Task: estimate the r2SCAN result for Au6Sn2BiSb3 (space group Amm2).
Answer: volume 24 Å³ per atom

Q: What does HSE06 give for SrCaIn2Al2Se8 (space group P422)?
A: The volume is 28 Å³ per atom.

Q: What does PET-OMat-S (machine-learned potential) give for NbAu2Zn3 (space group P4/mmm)?
A: The volume is 16 Å³ per atom.

Q: What does r2SCAN give for Y2SiS (space group I41/amd)?
A: The volume is 23 Å³ per atom.

Task: estimate the MACE-MPA-0 (machine-learned potential) result for K2NbCl6 (space group P-3m1).
Answer: volume 30 Å³ per atom

Task: estimate the PET-OMat-S (machine-learned potential) result for Pd5CuGa6 (space group Cmmm).
Answer: volume 15 Å³ per atom

Task: estimate the r2SCAN result for Zr2HfSiO8 (space group I-4).
Answer: volume 11 Å³ per atom

Q: What does HSE06+D3 give for ordered Al0.625In0.125Ga0.25Te0.5Se0.5 (space group Pm)?
A: The volume is 29 Å³ per atom.